{"formula": "monoclinic sodium triniobate", "sg": "C2/c", "xc": "DFT-PBEsol", "remark": "doubtful", "hole mass (harmonic mean over directions) [m_e]": 3.023}
{"formula": "tetragonal Li4HfS4", "sg": "I-42m", "xc": "optB88-vdW", "bulk modulus [GPa]": 26}
{"formula": "rhombohedral Ba2Ir2Zn", "sg": "R-3m", "xc": "rMS-RPBEl", "density of states within about 0.2 eV of the Fermi level [states/eV per atom]": 0.654}
{"formula": "orthorhombic Sc2S2Se", "sg": "Immm", "case": "[001] axis strained uniaxially by +2%", "xc": "DFT-HSE06", "theoretical smallest direct gap [eV]": 2.658}